Computed values

anatase TiO2 (I41/amd), Cr on Ti's site, charge -1, spin 3/2, about D2d symmetry, nucleus: Cr with 6 O at 1.97 to 1.98 Å, part of the defect and with the most spin by HSE06 (remark: transition-metal guests' couplings missed their lab check; the orbital term is left out, and may be large) => ⁵³Cr isotropic hyperfine parameter a 31.8 MHz, b(⁵³Cr) (hyperfine convention A∥ = a_iso + 2b) -0.09 MHz
BN (F-43m), Cr on B's site, charge -1, spin 2, about Cs symmetry, nucleus: Cr with 4 N at 1.84 to 1.87 Å, part of the defect and with the most spin by DD-PBE0 on HSE06 geometries (remark: transition-metal guests' couplings missed their lab check; the orbital term is left out, and may be large) => ⁵³Cr isotropic hyperfine parameter a 15.8 MHz, b(⁵³Cr) (hyperfine convention A∥ = a_iso + 2b) 6.68 MHz